Computed values

According to GGA-PBEsol, tetragonal Ti₂PdSb₃ (space group P-4m2) has a mean atomic volume of 19.7 A^3/atom.